Computed values

r²SCAN run on Ce-Ni-Ga compound Ce₄Ni₃Ga in Pmm2 (remark: the magnetic order is undecided) finished: maximum atomic magnetic moment μ_max = 0.91 μB, spontaneous magnetization = 0.28 T, magnitude of the spin polarisation of the Fermi-level density of states = 60 %, energy change from FM to the most stable non-FM ordering = 0.0 meV per magnetic atom
r²SCAN run on Li-Zr-Ga compound LiZrGa₂ in P4/mmm, (211) surface finished: surface energy γ = 1.5 J/m2